First-principles data

Calculations on the (100) surface of Ag4In5 (C2/m) (15.0 Å film) with v2-sregTM (remark: doubtful) yield a density of states N(E) averaged over approximately EF ± 0.2 eV of 0.354 states/eV per atom.

Calculations on a (110) film of Pd₂ZrLa (about 7 Å thick (on the ordered crystal's own axes), with Sc for the outermost La) with BLYP (remark: doubtful) yield a density of states N(E) averaged over approximately EF ± 0.2 eV of 1.064 states/eV per atom.

With HSE06, we obtain for a (110)-oriented CuRuYLa surface (F4̄3m, cubic) (4.9 Å film) a density of states N(E) averaged over approximately EF ± 0.2 eV of 0.529 states/eV per atom.

With r²SCAN, we obtain for a (001)-oriented Ga₂Cu₄LaCa₂ surface (C2/m, monoclinic) (16.1 Å film) (remark: doubtful) a density of states N(E) averaged over approximately EF ± 0.2 eV of 0.655 states/eV per atom.

With r²SCAN, we obtain for a (100)-oriented GaPd₂CaGe surface (P4/nmm, tetragonal) (8.3 Å film) a density of states N(E) averaged over approximately EF ± 0.2 eV of 0.521 states/eV per atom.

With r2SCAN+rVV10, we obtain for a (110)-oriented CoFeTaTi surface (F4̄3m, cubic) (4.2 Å film) (remark: doubtful) a density of states N(E) averaged over approximately EF ± 0.2 eV of 0.886 states/eV per atom, a DOS spin polarization near EF of -18.97 % and a highest spin magnetic moment among all atomic sites of 1.515 μ_B.

With HSE06, we obtain for the (001) surface of HfPo (Fm-3m) (5.9 Å film) (remark: doubtful) a density of states N(E) averaged over approximately EF ± 0.2 eV of 0.904 states/eV per atom.

Calculations on a sheet of Ta₃Te₂ (I4/mmm, tetragonal) (2 layers) with HSE06+D3(BJ) yield a density of states N(E) averaged over approximately EF ± 0.2 eV of 0.408 states/eV per atom.

With HSE06+D3(BJ), we obtain for a sheet of SnPdSe₃ (P2₁/m, monoclinic) (1 layer) (remark: doubtful: the k-mesh, or the interpolation on it, may be too coarse) a density of states N(E) averaged over approximately EF ± 0.2 eV of 0.259 states/eV per atom.

Calculations on a (112̄0)-oriented Al₂GaLa₂Ge surface (P6̄m2, hexagonal) (4.3 Å film) with HSE06 yield a density of states N(E) averaged over approximately EF ± 0.2 eV of 0.673 states/eV per atom.

Calculations on a (112̄0)-oriented Ni₂PdPt surface (R3̄m, rhombohedral) (5.3 Å film) with HSE06 yield a density of states N(E) averaged over approximately EF ± 0.2 eV of 0.180 states/eV per atom, a DOS spin polarization near EF of -4.54 % and a highest spin magnetic moment among all atomic sites of 1.290 μ_B.

With HISS, we obtain for a (010)-oriented ZrSb surface (Cmcm, orthorhombic) (10.4 Å film) a density of states N(E) averaged over approximately EF ± 0.2 eV of 0.493 states/eV per atom.

Calculations on a (112̄0)-oriented CuCoRu₂ surface (P6̄m2, hexagonal) (5.2 Å film) with HSE06 yield a density of states N(E) averaged over approximately EF ± 0.2 eV of 0.437 states/eV per atom, a DOS spin polarization near EF of -13.88 % and a highest spin magnetic moment among all atomic sites of 2.261 μ_B.

With optB88-vdW, we obtain for a (010)-oriented RhV₄ surface (C2/m, monoclinic) (8.3 Å film) a density of states N(E) averaged over approximately EF ± 0.2 eV of 1.234 states/eV per atom.

With HSE06, we obtain for a (110)-oriented B2 AgLa surface (13.3 Å film) a density of states N(E) averaged over approximately EF ± 0.2 eV of 0.791 states/eV per atom.

Calculations on a (110) film of ZnRhHf₂ (about 9 Å thick, with Cu for the outermost Rh) with HSE06 yield a density of states N(E) averaged over approximately EF ± 0.2 eV of 0.714 states/eV per atom.

Calculations on the (110) surface of ScV2 (I4/mmm) (9.0 Å film) with HSE06 yield a density of states N(E) averaged over approximately EF ± 0.2 eV of 0.401 states/eV per atom.

Calculations on a (11-20) film of Cu₃NiCo (about 7 Å thick, with Ir for the outermost Co) with PBEsol yield a density of states N(E) averaged over approximately EF ± 0.2 eV of 0.870 states/eV per atom, a DOS spin polarization near EF of -39.95 % and a highest spin magnetic moment among all atomic sites of 1.730 μ_B.

Calculations on Y₂SiSe (R3̄m, rhombohedral) with mBEEF yield a density of states N(E) averaged over approximately EF ± 0.2 eV of 0.138 states/eV per atom.

With HSE06, we obtain for the (111) surface of VRu3 (Pm-3m) (13.0 Å film) a density of states N(E) averaged over approximately EF ± 0.2 eV of 0.807 states/eV per atom.

With r²SCAN, we obtain for a (111) film of GaMg₃ (about 12 Å thick) (remark: doubtful) a density of states N(E) averaged over approximately EF ± 0.2 eV of 0.372 states/eV per atom.

Calculations on Cr₂MoNbC₂ (P4mm, tetragonal) with TM yield a density of states N(E) averaged over approximately EF ± 0.2 eV of 0.686 states/eV per atom.

With PBEsol, we obtain for a (110)-oriented SnPd₂Er surface (Fm3̄m, cubic) (4.7 Å film) a density of states N(E) averaged over approximately EF ± 0.2 eV of 2.429 states/eV per atom, a DOS spin polarization near EF of -76.70 % and a highest spin magnetic moment among all atomic sites of 2.429 μ_B.

Calculations on a sheet of dicopper telluride (Cmcm, orthorhombic) (2 layers) with LDA (remark: doubtful: the k-mesh, or the interpolation on it, may be too coarse) yield a density of states N(E) averaged over approximately EF ± 0.2 eV of 0.591 states/eV per atom.